Simulation summary

tetragonal Rh-Cu-In compound Rh2CuIn [P4/mmm, tetragonal] / DFT (r2SCAN) / absorption cross section per particle volume (C_abs/V) for a small sphere immersed in water, 400 to 700 nm: 17 μm²/μm³ / absorption cross section per particle volume (C_abs/V) for a small sphere immersed in water, 700 to 1350 nm: 6.3 μm²/μm³
rhombohedral BaNi(SeO4)2 [R-3, rhombohedral] / r²SCAN+U / hole effective mass in the ab plane: 3.2 m₀ / hole effective mass along [001]: 19 m₀
tetragonal barium vanadium phosphide (BaVP) [P4/nmm, tetragonal] / r²SCAN+rVV10 / ε″ (interband, 0.5 eV): 51 / ε″ (interband, 0.75 eV): 18 / ε″ (interband, 1 eV): 16 / ε″ (interband, 1.25 eV): 13 / ε″ (interband, 1.5 eV): 11 / ε″ (interband, 2 eV): 11
trigonal Na3Tl(TeO3)2 [P-3, trigonal] / DFT (r2SCAN) / energy above the ground-state hull: 54 meV atom⁻¹ / cohesive energy of the solid: 3.66 eV/atom / crystal density: 4.99 g/cm³ / ΔEf with SOC: -1.391 eV/atom
NiCu3 [I4/mmm] / DFT (r2SCAN) / bare conduction-electron plasma energy Ep: 5.08 eV / lowest principal unscreened plasma frequency: 4.94 eV / lowest-energy plasmon: 10.83 eV / quasi-static Q_LSPR (−ε1/ε2) at 633 nm: 0.54 / solar energy absorption of an opaque layer: 31 % / luminous transmittance of a 10 nm thick film: 25 %
tetragonal Y-Rh-Sn compound YRh2Sn [P4/mmm, tetragonal] / DFT (r2SCAN) / avg. Bader charge (Y): 1.66 e / avg. Bader charge (Rh): -0.93 e / avg. Bader charge (Sn): 0.20 e
trigonal yttrium sulfide (Y2S) [P-3m1, trigonal] / r²SCAN+rVV10 / width of the hyperbolic region: 0.00 eV / mean imaginary part of the interband dielectric function from 800 to 2500 nm: 32
Na2ZnGe2Se6 [I4/mcm] / r²SCAN with spin–orbit coupling / energy separation of the spin-split valence bands: 0.00 meV / spin-splitting coefficient αVB: 0.00 eV Å / energy separation of the spin-split conduction bands: 0.00 meV / conduction-band spin-splitting coefficient α: 0.00 eV Å
monoclinic platinum rhodium selenide (PtRhSe4) [P2/m, monoclinic] / r²SCAN+rVV10 / principal component of the electric field gradient at the rhodium site: 3.60 ×10²¹ V/m² / η of the EFG at Rh: 0.27
triclinic C30H24Cl2CuN4O2 [P-1, triclinic] / r²SCAN+rVV10 / CBM effective mass: 8.10 m₀
tetragonal Ag-Au-Zn compound Ag2AuZn5 [I4/mmm, tetragonal] / DFT (r2SCAN) / ε″ (interband, 0.5 eV): 27 / ε″ (interband, 0.75 eV): 9.9 / ε″ (interband, 1 eV): 17 / ε″ (interband, 1.25 eV): 11 / ε″ (interband, 1.5 eV): 15 / ε″ (interband, 2 eV): 16
monoclinic calcium iridium zinc germanide (Ca2Ir2ZnGe3) [Cm, monoclinic] / DFT (r2SCAN) / spectral reflectance R(λ) at 450 nm: 40 % / spectral reflectance R(λ) at 550 nm: 50 % / spectral reflectance R(λ) at 633 nm: 57 % / spectral reflectance R(λ) at 650 nm: 57 %
tetragonal La4CBi2 [I4/mmm, tetragonal] / r²SCAN+rVV10 / ε″ (interband, 0.5 eV): 32 / ε″ (interband, 0.75 eV): 17 / ε″ (interband, 1 eV): 8.9 / ε″ (interband, 1.25 eV): 6.8 / ε″ (interband, 1.5 eV): 6.1 / ε″ (interband, 2 eV): 9.4
tetragonal copper cobalt fluoride (CuCoF4) [I4/mcm, tetragonal] / r²SCAN+U / Cu 3d orbital occupancy per atom: 9.1 / occupied Cu 3d band center relative to the valence band maximum: -1.61 eV / Co 3d orbital occupancy per atom: 7.1 / occupied Co 3d band center relative to the valence band maximum: -2.35 eV / F 2p orbital occupancy per atom: 5.7 / occupied F 2p band center relative to the valence band maximum: -3.97 eV
cubic Ag-Zn compound AgZn7 [Fm-3m, cubic] / DFT (r2SCAN) / Ag 4d orbital occupancy per atom: 9.8 / centroid of the occupied Ag 4d PDOS (EF = 0): -5.87 eV / Zn 3d orbital occupancy per atom: 10 / centroid of the occupied Zn 3d PDOS (EF = 0): -8.02 eV
orthorhombic Co-Al compound CoAl5 [Pmma, orthorhombic] / DFT (r2SCAN) / Co 3d orbital occupancy per atom: 8.1 / centroid of the occupied Co 3d PDOS (EF = 0): -2.06 eV / Al 3p orbital occupancy per atom: 2.1 / centroid of the occupied Al 3p PDOS (EF = 0): -4.12 eV